First-principles data

C12H15Br3 in P-1 was studied in r2SCAN+rVV10, where its E_f equals -0.10 eV atom⁻¹.

Within r²SCAN, InAuLi₂ in F4̄3m, No. 216 is found to have a shear modulus of elasticity of 22.5 GPa, an elastic modulus of 60.1 GPa, a Poisson ratio of 0.34, a density ρ of 7.96 g/cm^3, an incompressibility K of 61.8 GPa and a universal anisotropy index A^U of 3.9.

Within r2SCAN+rVV10, Sr₂H₂IBr in P4mm, No. 99 is found to have a Sr–H nearest-neighbor distance of 2.47 angstrom, a Sr–Br nearest-neighbor distance of 3.19 angstrom and a Sr–I nearest-neighbor distance of 3.39 angstrom.

Within r²SCAN, Sr₆ON₂F₃ in C2/m, No. 12 (remark: metallic, and in good metals electrons carry most of the heat) is found to have a Pugh's ductility index (B/G) of 3.09, a longitudinal speed of sound of 4.26 km s⁻¹, a speed of sound (transverse waves) of 2.03 km s⁻¹, a Debye velocity of 2.28 km s⁻¹, a Debye temperature (ΘD) of 253 K and a κ_min of 0.64 W/mK.

C₁₆H₁₀F₆N₂O₂Pd in P1̄, No. 2 was studied in r2SCAN+rVV10, where its avg. Bader charge (N) equals -1.26 e, its avg. Bader charge (H) equals 0.10 e, its avg. Bader charge (Pd) equals 0.91 e, its avg. Bader charge (C) equals 0.44 e, its avg. Bader charge (O) equals -1.14 e and its avg. Bader charge (F) equals -0.68 e.

Within r²SCAN, NaAgC₂O₆ in R3̄, No. 148 is found to have an occupation n_4d per Ag atom of 9.2, a mean energy of the filled silver 4d states measured from the valence band edge of -3.41 eV, an occupation n_2p per C atom of 1.4, a mean energy of the filled carbon 2p states measured from the valence band edge of -6.29 eV, an occupation n_2p per O atom of 4.7 and a mean energy of the filled oxygen 2p states measured from the valence band edge of -3.54 eV.

CaIrO3 in Cmcm was studied in r²SCAN, where its absorptive part of the interband relative permittivity at 3 eV equals 3.5 and its absorptive part of the interband relative permittivity at 5 eV equals 2.1.

Rh8Sn in I4/mmm was studied in r²SCAN, where its absorptive part of the interband relative permittivity at 3 eV equals 15 and its absorptive part of the interband relative permittivity at 5 eV equals 5.4.

Within r2SCAN+rVV10, La3ZnO in Imma is found to have a stiffness coefficient c44 of 18.6 GPa, a stiffness coefficient c55 of 31.2 GPa and a stiffness coefficient c66 of 26.9 GPa.

K2LiAgF6 in Fm-3m was studied in r²SCAN, where its potassium electric field gradient (Vzz) equals 0.00 ×10²¹ V/m², its lithium electric field gradient (Vzz) equals 0.00 ×10²¹ V/m², its silver electric field gradient (Vzz) equals 0.022 ×10²¹ V/m², its EFG asymmetry parameter η at the Ag site equals 0.00, its fluorine electric field gradient (Vzz) equals 13.9 ×10²¹ V/m² and its EFG asymmetry parameter η at the F site equals 0.00.

Within r²SCAN, BiPt₈Ca₃ in R3m, No. 160 is found to have an electronic density of states at the Fermi level N(EF) of 0.53 per eV per atom.

PtNi in P4/nmm, No. 129 was studied in r²SCAN, where its C_abs/V of a small sphere in water (400–700 nm) equals 15 μm²/μm³ and its C_abs/V of a small sphere in water (700–1350 nm) equals 2.6 μm²/μm³.

Sn₃Pd₂Y₃ in P6̄2m, No. 189 was studied in r²SCAN, where its N(EF) with SOC equals 0.46 per eV per atom.

ZrNbP in Pnma was studied in r²SCAN, where its electronic density of states at the Fermi level N(EF) equals 0.45 per eV per atom.

Within r2SCAN+rVV10, PbSbSe2F in P4/nmm is found to have an average electron effective mass of 0.15 m_0.

RbTaCl6 in R-3m was studied in HSE, where its calculated direct band gap equals 3.86 eV, its calculated band gap including spin-orbit coupling equals 3.50 eV and its calculated minimum direct band gap with spin-orbit coupling equals 3.71 eV.

ZrCo2Ga3 in P6/mmm was studied in r²SCAN, where its zirconium electric field gradient (Vzz) equals 9.83 ×10²¹ V/m², its EFG asymmetry parameter η at the Zr site equals 0.10, its modulus of the zirconium nuclear quadrupole coupling e²Qq/h equals 41.8 MHz, its position of the highest-frequency peak in the zirconium NQR spectrum equals 12.5 MHz, its cobalt electric field gradient (Vzz) equals 2.25 ×10²¹ V/m² and its EFG asymmetry parameter η at the Co site equals 0.24.

VNp₃K₂O₁₂ in C2/m, No. 12 was studied in r2SCAN shifted to the HSE06 gap, where its static refractive index n(0) equals 2.06, its electronic part of the relative permittivity (εel) equals 4.25, its real part of the complex refractive index at 589 nm equals 2.15, its zero-frequency electronic birefringence Δn(0) equals 0.056, its birefringence Δn at 589 nm equals 0.065 and its photon energy hν at the 1 per micron onset of direct absorption equals 2.73 eV.

Within r²SCAN, InYS₃ in R3̄, No. 148 is found to have an atomic volume of 23.8 Å³/atom.

Within r2SCAN+rVV10, C₁₆H₁₅NO₃S in P1̄, No. 2 is found to have an avg. Bader charge (C) of 0.05 e, an avg. Bader charge (H) of 0.10 e, an avg. Bader charge (O) of -1.30 e, an avg. Bader charge (N) of -1.41 e and an avg. Bader charge (S) of 3.12 e.

Within r²SCAN, La3Rh in Cmcm is found to have a stiffness coefficient c11 of 69.2 GPa, a stiffness coefficient c12 of 18.2 GPa, a stiffness coefficient c13 of 23.1 GPa, a stiffness coefficient c22 of 42.9 GPa, a stiffness coefficient c23 of 11.3 GPa and a stiffness coefficient c33 of 45.4 GPa.

Sn₃In in P6̄m2, No. 187 was studied in r²SCAN, where its mean Bader basin volume V_Bader of In equals 25.8 Å³ and its mean Bader basin volume V_Bader of Sn equals 27.2 Å³.

Ti2BiS in R-3m was studied in r²SCAN, where its absorptive part of the interband relative permittivity at 3 eV equals 15 and its absorptive part of the interband relative permittivity at 5 eV equals 7.5.

NpScCdO₆ in P3̄1c, No. 163 was studied in r²SCAN, where its Np–O nearest-neighbor distance equals 2.01 angstrom, its Sc–O nearest-neighbor distance equals 2.10 angstrom and its Cd–O nearest-neighbor distance equals 2.34 angstrom.